We ran r²SCAN on r²SCAN+rVV10 geometries on a surface W atom (bonded to 10 W, and to O and C of the adsorbate; 0.1 Å above the adsorbate-free surface's top heavy atom; one of 3 alike) beside reacted tricarbonyl(1,3-cyclohexadiene)ruthenium (split into C8H8O2Ru (on W) and CO (on W)) on bare W(110) surface (coverage = 0.88/nm2) (remark: other products may be lower) and found that its W Bader charge (ground state) is 0.41 e, its Bader charge on core-ionised W, counting the hole's positive charge is -0.15 e and its range of initial-state W 4f7/2 core-level shifts among like atoms (max − min) is 0.30 eV.